formula & space group & theory & result \\
\hline
orthorhombic Sr-Rh-Zn compound Sr3Rh2Zn9 & Immm & DFT-r2SCAN & ħω_p 3.59 eV; RMS Fermi velocity 4.79 ×10⁵ m/s; ρ·λ 19.8 ×10⁻¹⁶ Ω m²; lowest Drude plasma frequency 2.76 eV; largest principal plasma frequency 4.79 eV; ρλ product along the best axis 11.8 ×10⁻¹⁶ Ω m² \\
monoclinic radium yttrium cobalt oxide Ra2YCo3O7 & P2/m & r²SCAN+U & volume 14.0 Å^3/atom \\